First-principles data

Cs3H2F (I4/mmm) / PBEsol (remark: without LO-TO splitting) / highest zone-center phonon frequency 608 cm-1
cubic NbC / SevenNet-l3i5 (machine-learned potential) (remark: without LO-TO splitting) / highest zone-center phonon frequency 457 cm-1; vs measured: zone-centre TO phonon 17 THz (zone-centre optical mode, TO and LO not distinguished)
tetragonal intermetallic WMn<sub>2</sub>Zn (#123) / PBEsol (remark: without LO-TO splitting) / highest zone-center phonon frequency 253 cm-1
Mg2Zn5S4Se3 (R3m) / PET-MAD-S 1.6 (machine-learned potential) (remark: without LO-TO splitting) / highest zone-center phonon frequency 379 cm-1
cubic intermetallic PdIn<sub>2</sub> (#225) / HSE06 (remark: without LO-TO splitting) / highest zone-center phonon frequency 149 cm-1
orthorhombic intermetallic Sr<sub>4</sub>Al<sub>5</sub>Sn (#38) / PBEsol (remark: without LO-TO splitting) / highest zone-center phonon frequency 353 cm-1
rhombohedral lanthanum platinum boride (LaPt<sub>12</sub>B<sub>6</sub>) (#166) / PBEsol (remark: without LO-TO splitting) / highest zone-center phonon frequency 525 cm-1
tetragonal MoGeO<sub>4</sub> (#113) / MACE-MPA-0 (machine-learned potential) (remark: without LO-TO splitting) / highest zone-center phonon frequency 645 cm-1
monoclinic C<sub>10</sub>H<sub>4</sub>Br<sub>2</sub>N<sub>4</sub>S<sub>4</sub> (#14) / r2SCAN+D3(BJ) (remark: without LO-TO splitting) / highest zone-center phonon frequency 3224 cm-1
trigonal TiMo<sub>2</sub>Si<sub>3</sub>C<sub>6</sub> (#156) / PET-OMat-S (machine-learned potential) (remark: without LO-TO splitting) / highest zone-center phonon frequency 805 cm-1
cubic strontium boride (SrB<sub>6</sub>) (#221), -0.75% axial strain in the [110] direction / PBEsol (remark: without LO-TO splitting) / highest zone-center phonon frequency 1231 cm-1
rhombohedral In<sub>2</sub>SeS (#160) / PBEsol+D3 (remark: without LO-TO splitting) / highest zone-center phonon frequency 272 cm-1